Computed values

| Compound | Case | Functional | Remark | Initial-state In 1s core-level shift (CLS) from the mean In binding energy in the defect-free film [eV] | In 1s binding energy shift without final-state effects, relative to the same atom in the absence of the defect [eV] |
|---|---|---|---|---|---|
| a-InGaZnO4 model prepared by cooling at 270 K/ps | In atom (bonded to 5 O; 3.71 Å from the defect) at interstitial H (charge +1; as a hydroxyl; nearest metals Ga at 2.5 Å, In at 2.7 Å, Zn at 3.0 Å, In at 3.2 Å and Ga at 3.6 Å) | r2SCAN | not checked against measurements; a learned potential made the glass; without the cell's charged background, about 0.2 eV higher per unit of positive charge; with the core hole its sign may differ | 0.07 | -0.12 |